{"formula": "UScCsS₅", "sg": "Cmcm", "xc": "r²SCAN+rVV10", "S 3p PDOS per atom integrated over occupied states": 4.5, "normalized first moment of the occupied S 3p projected density of states about the VBM [eV]": -3.11}
{"formula": "NiAsSe", "sg": "P2₁3", "xc": "DFT-r2SCAN", "Ni 3d PDOS per atom integrated over occupied states": 8.8, "EF-referenced center of mass of the occupied Ni 3d partial DOS [eV]": -2.54, "As 4s PDOS per atom integrated over occupied states": 1.8, "EF-referenced center of mass of the occupied As 4s partial DOS [eV]": -11.15, "As 4p PDOS per atom integrated over occupied states": 3.3, "EF-referenced center of mass of the occupied As 4p partial DOS [eV]": -4.03}
{"formula": "PuCu₂Rb₂S₄", "sg": "C2/m", "xc": "DFT-r2SCAN", "Rb 4p PDOS per atom integrated over occupied states": 6.0, "normalized first moment of the occupied Rb 4p projected density of states about the VBM [eV]": -11.46, "Cu 3d PDOS per atom integrated over occupied states": 9.7, "normalized first moment of the occupied Cu 3d projected density of states about the VBM [eV]": -1.97, "Pu 6d PDOS per atom integrated over occupied states": 2.4, "Pu 5f PDOS per atom integrated over occupied states": 5.1}
{"formula": "BiCo₆Sc₁₂", "sg": "Im3̄", "xc": "DFT-r2SCAN", "Sc 3d PDOS per atom integrated over occupied states": 1.9, "EF-referenced center of mass of the occupied Sc 3d partial DOS [eV]": -1.59, "Co 3d PDOS per atom integrated over occupied states": 8.0, "EF-referenced center of mass of the occupied Co 3d partial DOS [eV]": -1.90, "Bi 6s PDOS per atom integrated over occupied states": 1.7, "EF-referenced center of mass of the occupied Bi 6s partial DOS [eV]": -11.70}
{"formula": "Ca2PtGe3", "sg": "P6/mmm", "xc": "DFT-r2SCAN", "Pt 5d PDOS per atom integrated over occupied states": 9.2, "EF-referenced center of mass of the occupied Pt 5d partial DOS [eV]": -3.36, "Ge 4s PDOS per atom integrated over occupied states": 1.5, "EF-referenced center of mass of the occupied Ge 4s partial DOS [eV]": -8.92, "Ge 4p PDOS per atom integrated over occupied states": 3.3, "EF-referenced center of mass of the occupied Ge 4p partial DOS [eV]": -3.07}
{"formula": "CaBa₂H₆", "sg": "P3̄m1", "xc": "DFT-r2SCAN", "Ba 5p PDOS per atom integrated over occupied states": 6.0, "normalized first moment of the occupied Ba 5p projected density of states about the VBM [eV]": -12.46, "H 1s PDOS per atom integrated over occupied states": 1.6, "normalized first moment of the occupied H 1s projected density of states about the VBM [eV]": -1.89}
{"formula": "Ag₂Pd₆BAs", "sg": "R3̄", "xc": "DFT-r2SCAN", "As 4s PDOS per atom integrated over occupied states": 1.6, "EF-referenced center of mass of the occupied As 4s partial DOS [eV]": -12.22, "As 4p PDOS per atom integrated over occupied states": 3.6, "EF-referenced center of mass of the occupied As 4p partial DOS [eV]": -4.65}
{"formula": "FeRhIr6", "sg": "P4/mmm", "xc": "DFT-r2SCAN", "Fe 3d PDOS per atom integrated over occupied states": 6.5, "EF-referenced center of mass of the occupied Fe 3d partial DOS [eV]": -3.54, "Rh 4d PDOS per atom integrated over occupied states": 8.1, "EF-referenced center of mass of the occupied Rh 4d partial DOS [eV]": -3.65, "Ir 5d PDOS per atom integrated over occupied states": 7.9, "EF-referenced center of mass of the occupied Ir 5d partial DOS [eV]": -3.68}
{"formula": "Ga₄Zn₃IrCa₂", "sg": "P4̄m2", "xc": "DFT-r2SCAN", "Ir 5d PDOS per atom integrated over occupied states": 8.2, "EF-referenced center of mass of the occupied Ir 5d partial DOS [eV]": -2.63, "Zn 3d PDOS per atom integrated over occupied states": 9.9, "EF-referenced center of mass of the occupied Zn 3d partial DOS [eV]": -7.73, "Ga 4s PDOS per atom integrated over occupied states": 1.4, "EF-referenced center of mass of the occupied Ga 4s partial DOS [eV]": -6.66}
{"formula": "Zr₆CN", "sg": "P3̄1c", "xc": "DFT-r2SCAN", "Zr 4d PDOS per atom integrated over occupied states": 2.9, "EF-referenced center of mass of the occupied Zr 4d partial DOS [eV]": -1.53, "C 2p PDOS per atom integrated over occupied states": 3.3, "EF-referenced center of mass of the occupied C 2p partial DOS [eV]": -2.91, "N 2p PDOS per atom integrated over occupied states": 4.1, "EF-referenced center of mass of the occupied N 2p partial DOS [eV]": -4.57}
{"formula": "Zn₄AgTi₃", "sg": "Pmmm", "xc": "DFT-r2SCAN", "Ti 3d PDOS per atom integrated over occupied states": 3.2, "EF-referenced center of mass of the occupied Ti 3d partial DOS [eV]": -1.49, "Ag 4d PDOS per atom integrated over occupied states": 9.8, "EF-referenced center of mass of the occupied Ag 4d partial DOS [eV]": -5.26, "Zn 3d PDOS per atom integrated over occupied states": 9.9, "EF-referenced center of mass of the occupied Zn 3d partial DOS [eV]": -7.46}
{"formula": "Gd3Sb5O12", "sg": "I-43m", "xc": "DFT-r2SCAN", "Sb 5p PDOS per atom integrated over occupied states": 1.6, "normalized first moment of the occupied Sb 5p projected density of states about the VBM [eV]": -3.28, "O 2p PDOS per atom integrated over occupied states": 5.0, "normalized first moment of the occupied O 2p projected density of states about the VBM [eV]": -2.78}
{"formula": "C₁₄H₁₇N₃O₅", "sg": "P1̄", "xc": "r²SCAN+rVV10", "C 2p PDOS per atom integrated over occupied states": 2.7, "normalized first moment of the occupied C 2p projected density of states about the VBM [eV]": -5.26, "H 1s PDOS per atom integrated over occupied states": 0.6, "normalized first moment of the occupied H 1s projected density of states about the VBM [eV]": -6.17, "O 2p PDOS per atom integrated over occupied states": 4.7, "normalized first moment of the occupied O 2p projected density of states about the VBM [eV]": -3.55}
{"formula": "C31H26N2O4S2", "sg": "P1", "xc": "r²SCAN+rVV10", "N 2p PDOS per atom integrated over occupied states": 3.0, "normalized first moment of the occupied N 2p projected density of states about the VBM [eV]": -5.52, "S 3p PDOS per atom integrated over occupied states": 3.7, "normalized first moment of the occupied S 3p projected density of states about the VBM [eV]": -4.19}
{"formula": "Ti3Rh2Cu", "sg": "P4/mmm", "xc": "DFT-r2SCAN", "Ti 3d PDOS per atom integrated over occupied states": 2.8, "EF-referenced center of mass of the occupied Ti 3d partial DOS [eV]": -2.42, "Rh 4d PDOS per atom integrated over occupied states": 8.3, "EF-referenced center of mass of the occupied Rh 4d partial DOS [eV]": -3.65, "Cu 3d PDOS per atom integrated over occupied states": 9.6, "EF-referenced center of mass of the occupied Cu 3d partial DOS [eV]": -3.56}
{"formula": "NbIBrCl2", "sg": "Immm", "xc": "r²SCAN+rVV10", "Nb 4d PDOS per atom integrated over occupied states": 3.8, "I 5p PDOS per atom integrated over occupied states": 4.9, "normalized first moment of the occupied I 5p projected density of states about the VBM [eV]": -2.41, "Br 4p PDOS per atom integrated over occupied states": 5.3, "normalized first moment of the occupied Br 4p projected density of states about the VBM [eV]": -2.52, "Cl 3p PDOS per atom integrated over occupied states": 5.3}